When Na2PtO3 (Fddd) (at 300 K) is calculated with DFT-r2SCAN, the phonon thermal conductivity in the a direction inside one 100 nm grain is 5.4 W/m-K, the intragranular κ_lat along the b axis (grain size 100 nm) is 6.9 W/m-K and the lattice thermal conductivity along the c axis within a single 100 nm grain is 6.1 W/m-K. When Y₃MnO₆ (#36) is calculated with r2SCAN+U, the constant-volume specific heat (Cv, 298 K) is 0.478 J/(g K). When BaIn2Te4 (P4/nbm) (at 600 K) is calculated with r2SCAN+rVV10, the cubic force at classical thermal amplitudes (% of harmonic) is 29, the percentage share of four-phonon interactions in the scattering of heat-conducting phonons is 16 and the percentage of lattice thermal conductivity from wave-like tunnelling is 12. When Ca₃BN₃ (#123) (at 300 K) is calculated with DFT-r2SCAN, the cubic force at classical thermal amplitudes (% of harmonic) is 17, the percentage share of four-phonon interactions in the scattering of heat-conducting phonons is 17 and the percentage of lattice thermal conductivity from wave-like tunnelling is 2. When AgGa₅Se₄S₄ (#111) is calculated with DFT-r2SCAN, the Ag c-axis RMS displacement at 298 K is 0.131 Å, the rms vibrational amplitude of silver in a direction perpendicular to c at 298 K is 0.170 Å, the Ga c-axis RMS displacement at 298 K is 0.109 Å, the rms vibrational amplitude of gallium in a direction perpendicular to c at 298 K is 0.100 Å, the Se c-axis RMS displacement at 298 K is 0.108 Å and the rms vibrational amplitude of selenium in a direction perpendicular to c at 298 K is 0.113 Å. We ran DFT-r2SCAN on RbAu(SO4)2 (P-1) and found that its max. polar LO freq. is 1326 cm⁻¹. When ordered In₀.₇₅Al₀.₂₅As (#215) is calculated with r2SCAN with spin–orbit coupling (remark: The undoped crystal's own electrons and holes change the coefficient by 10 μV/K or more up to 10¹⁸ per cm³ at 900 K, and the second set's often at heavier doping and lower temperature too. Those values hang on the gap, and on giving electrons and holes the same relaxation time. r2SCAN usually makes a gap too narrow. HSE06 gives these bands a gap of 0.93 eV), the Seebeck coefficient at zero doping and 600 K with 1/τ(E) ∝ DOS(E) is -516 μV K⁻¹ and the Seebeck coefficient at zero doping and 900 K with 1/τ(E) ∝ DOS(E) is -328 μV K⁻¹. We ran HSE06 with spin–orbit coupling on p-type carriers in rubidium tetrachloroaurate (#15) (remark: The holes are so heavy that they may hop rather than move in bands, which the calculation assumes) and found that its Seebeck coefficient S at T = 600 K and doping concentration 1e+18 cm⁻³ is 815 μV K⁻¹, its Seebeck coefficient S at T = 600 K and doping concentration 1e+19 cm⁻³ is 616 μV K⁻¹, its Seebeck coefficient S at T = 600 K and doping concentration 1e+20 cm⁻³ is 418 μV K⁻¹ and its Seebeck coefficient S at T = 600 K and doping concentration 1e+21 cm⁻³ is 218 μV K⁻¹. When NaTlF4 (P3121) is calculated with DFT-r2SCAN, the elastic modulus c11 is 101 GPa, the elastic modulus c12 is 45.6 GPa, the elastic modulus c13 is 54.3 GPa, the elastic modulus c33 is 84.9 GPa, the elastic modulus c44 is 36.6 GPa and the elastic modulus c14 is -11.3 GPa. We ran DFT-r2SCAN on BaCuTe2O7 (Ama2) (at 600 K) and found that its 50% thermal conductivity accumulation frequency is 54 cm⁻¹ and its 90% thermal conductivity accumulation frequency is 254 cm⁻¹. When Mn3Co20B6 (Fm-3m) is calculated with DFT-PBEsol, the ω_p for majority-spin electrons is 1.4 eV, the λ (majority spin) is 0.41, the transport EPC parameter in the majority spin channel is 0.43, the spin-resolved plasma frequency (minority channel) is 1.0 eV, the Fermi-level DOS of minority-spin electrons is 0.62 per eV per atom and the minority-spin electron-phonon coupling constant λ is 0.63. When conduction electrons in AgIn₃P₂Te₂ (#115) is calculated with r2SCAN with spin–orbit coupling (remark: The undoped crystal's own electrons and holes change the coefficient by 10 μV/K or more up to 10¹⁸ per cm³ at 600 K and up to 10¹⁹ at 900 K, and the second set's often at heavier doping and lower temperature too. Those values hang on the gap, and on giving electrons and holes the same relaxation time. r2SCAN usually makes a gap too narrow. HSE06 gives these bands a gap of 0.60 eV), the Seebeck coefficient S at T = 600 K and doping concentration 1e+18 cm⁻³ is -187 μV K⁻¹ and the Seebeck coefficient S at T = 600 K and doping concentration 1e+19 cm⁻³ is -100 μV K⁻¹.